Simulation summary

Within HSE06 (relaxed in HSE06), the Cl-for-O substitution in amorphous Ga-Zn oxide with 1 Ga to every 2 Zn (remark: a learned potential made the glass; not checked against measurements; some of its traps are shallow in r2SCAN, and may ionise in a larger cell) is found to have a standard deviation of the ε(+1/-1) transition level across defect sites of 0.25 eV.